The (110) surface of HfTi2N2O (I4mm) (8.6-Å-thick slab) was studied in revPBE (remark: doubtful: it includes the strain energy of another functional's geometry), where its surface energy σ equals 0.88 J/m².